Calculated properties

hybrid DFT (HSE06) gives MoWSeTe3 (P3m1) (-2.4% biaxial strain in the (0001) plane, other dimensions held) a calculated band gap of 1.00 eV.

DFT-PBE predicts that W4TaC5 (P-6m2) has a volume of 10.6 Å³ per atom.

MACE-MPA-0 (machine-learned potential) gives Mn2Li2PAs (P4mm) an energy of formation of -0.58 eV per atom.

DFT-PBE gives Fe3SbO7 (R3m) an energy of formation of -1.06 eV per atom.